HSE03 run on SnBiSbTe₄ in R3m, no. 160, sheet, thickness 1 layer (remark: doubtful) finished: electron affinity χ = 4.35 eV
r2SCAN meta-GGA run on PdSe2 in Pa-3, (001) surface, 6.3 Å film finished: electron affinity χ = 5.22 eV [observed: PdSe2 (Pbca): electron affinity 4.35 eV (nanostructure, 10.5 nm thick nanosheet)]
WC run on α-lithium gallate (112̄0) surface in R3̄m, no. 166, 4.4 Å slab finished: electron affinity χ = 3.43 eV
PBE+D3 run on Sb₄SSe₂Te₃ in Cm, no. 8, sheet, 2L (remark: doubtful) finished: electron affinity χ = 4.46 eV
DFT (PBEsol) run on Zr₂Co₂PSb (112̄0) surface in R3m, no. 160, 4.2 Å slab finished: electron affinity χ = 3.17 eV
DFT (PBE) run on vacancy-ordered double perovskite Cs2PbCl6 in Fm-3m, (110) surface, 3.8 Å film finished: electron affinity χ = 5.29 eV
DFT-LDA run on Si₂AsP, neutral arsenic antisite on the phosphorus site (As_P) (site 1 of 3) in a sheet, 36 atoms/cell (remark: doubtful) finished: electron affinity χ = 4.09 eV
DFT (PBE) run on GeBiSbTe4, sheet (remark: doubtful) finished: electron affinity χ = 4.60 eV